DFT results

zinc-blende CdS [F-43m], Bi on Cd's site; HSE06; d_NN(Bi–S) at q = +1 2.66 angstrom; Δr(Bi) from the lattice site, q = +1 0.09 angstrom